[DFT-r2SCAN] BaSrCuO₂Se (I4/mmm, #139): formation energy per atom = -2.03 eV atom⁻¹
[DFT-HSE06] Heusler MnFe₂Ge (remark: doubtful): formation energy per atom = 0.25 eV atom⁻¹